ScGa2AlN4 (scandium gallium aluminum nitride) [No. 111] was studied in PBEsol, where its CBM effective mass equals 0.27 m₀.
Within PBE, TaTe4 [P4/mcc] (remark: without LO-TO splitting) is found to have an ω_max(Γ) of 176 cm^-1.
Within r2SCAN, CaMgHf2P4 (calcium magnesium hafnium phosphide) [No. 123] (shear strain of +6.75% between the [110] and [001] directions) is found to have a calculated band gap of 0.00 eV.
GeSc2SeTe3 [No. 44] (+0.75% uniaxial strain parallel to [001]) was studied in PBEsol, where its E_strain equals 0.384 meV atom⁻¹ and its uniaxial stress (tension positive) equals 0.661 GPa.
Y2MnFeO6 (yttrium manganese iron oxide) [No. 187] (under 8 GPa pressure) was studied in PBEsol (remark: not the ground state), where its a equals 3.518 Å, its c lattice constant equals 10.91 Å, its density equals 5.458 g/cc, its avg. NN distance rNN equals 1.941 Å, its minimum distance from Fe to its nearest neighbors equals 1.805 Å and its longest center-to-vertex distance in the Fe coordination polyhedron equals 2.031 Å.
Sn3N4 (tin nitride) [No. 159] was studied in PET-MAD-S 1.6 (machine-learned potential), where its atomic volume equals 17.0 Å3/atom.
Cd3Mg4O7 [Imm2] (+1% uniaxial strain along [010]) was studied in r2SCAN, where its a equals 3.348 Å, its lattice parameter b equals 23.82 Å, its c lattice constant equals 4.786 Å, its density equals 4.755 g/cc, its avg. NN distance rNN equals 2.022 Å and its minimum distance from Cd to its nearest neighbors equals 2.195 Å.
Co4NiAl5 [P4/m] (-3.6% biaxial strain in the (001) plane) was studied in PBEsol, where its density of electronic states g(E) within roughly 0.2 eV on either side of the Fermi level equals 0.496 states/eV per atom, its maximum atom-resolved spin moment equals 0.000 Bohr magnetons, its E_strain equals 15.02 meV atom⁻¹ and its half-trace of the in-plane stress tensor (compression negative) equals -5.299 GPa.
Ta2SSe3 [No. 160] ((0001) plane strained biaxially by +3%) was studied in SCAN, where its calculated band gap equals 0.00 eV.
BaSrHfTiO6 [Pmmm] (+1.5% uniaxial strain along [001]) was studied in PBE (remark: doubtful), where its hole conductivity effective mass (directional harmonic mean) equals 1.297 m₀.
wurtzite InSb (+0.75% uniaxial strain parallel to [1-100]) was studied in LDA, where its E_strain equals 0.311 meV atom⁻¹ and its uniaxial stress (tension positive) equals 0.424 GPa.
Within SevenNet-l3i5 (machine-learned potential), Ta3AlC2 (tantalum aluminum carbide) [No. 194] (-1.5% uniaxial strain parallel to [0001]) is found to have an E_strain of 1.741 meV atom⁻¹ and a uniaxial stress (tension positive) of -2.740 GPa.